Computed values

Within r2SCAN+rVV10, a surface Ir atom (bonded to 9 Ir, and to N of the adsorbate; 0.1 Å above the adsorbate-free surface's top heavy atom; one of 2 alike) beside intact adsorbed N2H4 on bare Ir(111) slab (coverage 0.98 per nm²) is found to have an Ir-Ir bond length (min) of 2.69 Å, a longest Ir–Ir bond of 2.76 Å and a d(Ir–N_ads) of 2.14 Å.